r2SCAN run on Tl2InTiCl6 [R-3], S substituting for Cl, 1 in 18 finished: net spin moment of the cell = 2 μB, largest spin moment on one atom = 0.863 μB
mTASK run on MgC₂ [P4₂/mnm, tetragonal], Nb_Mg, 1 of 16 replaced finished: net spin moment of the cell = 0.986 μB, largest spin moment on one atom = 0.712 μB
optPBE-vdW run on NaBa₃BiO₆ [R3̄c, rhombohedral], F_O, 1 of 24 replaced finished: net spin moment of the cell = 0.999 μB, largest spin moment on one atom = 0.164 μB
HSE06 run on Ca3CoRhO6 [R-3c], Sb substituting for Rh, 1 in 4 finished: net spin moment of the cell = 14 μB, largest spin moment on one atom = 3.011 μB
mBJ run on ZnO [P3m1, trigonal], Ag_Zn, 1 of 18 replaced finished: net spin moment of the cell = 1 μB, largest spin moment on one atom = 0.300 μB
r2SCAN run on CoIn [P6/mmm, hexagonal], Mg_In (site 2 of 2), 1 of 18 replaced (remark: doubtful) finished: net spin moment of the cell = 28.89 μB
LDA run on orthorhombic ZnSiN2 [Pna21], Au substituting for Si, 1 in 8 finished: net spin moment of the cell = 2.977 μB, largest spin moment on one atom = 0.762 μB
HSE06 run on Sr₃Sn₂O₇ [Cmcm, orthorhombic], In_Sr (5-fold site), 1 of 6 replaced (remark: doubtful) finished: net spin moment of the cell = 0.000 μB, largest spin moment on one atom = 0.000 μB
PBEsol run on La3Mn2Sb3O14 [R-3m], Bi substituting for Mn (8-fold site), 1 in 4 (remark: doubtful: the moment doesn't fit the electron count, so bands are partly filled on this k-mesh) finished: net spin moment of the cell = 14.91 μB, largest spin moment on one atom = 4.207 μB
HSE06 run on Al₅PAs₂Sb₂ [R3m, rhombohedral], neutral Cuᵢ, 40-site supercell (remark: doubtful) finished: net spin moment of the cell = 0.500 μB, largest spin moment on one atom = 0.058 μB
WC run on YBiO₂I₂, Se_I (next to 1 Bi, 4 I, 4 O and 4 Y) in a sheet, 1 of 8 replaced finished: net spin moment of the cell = 0.990 μB, largest spin moment on one atom = 0.307 μB
HSE06 run on SrAl₂S₄ [Cccm, orthorhombic], neutral Sr_Al, 28-site supercell (remark: doubtful) finished: net spin moment of the cell = 0.000 μB, largest spin moment on one atom = 0.000 μB